Computed values

4H-SiC in P63mc, Ru on Si's site, 4H polytype, hexagonal (h) Si site, neutral by r2SCAN + T-matrix (remark: not checked against measurements) → lowest resonant phonon-scattering frequency (sharp or broad, from the scattering phase shifts) 4.5 THz